Calculated properties

monoclinic Ta7Se12 (C2/m, No. 12), 2D sheet, 2 ML by r²SCAN -> workfunction 5.51 eV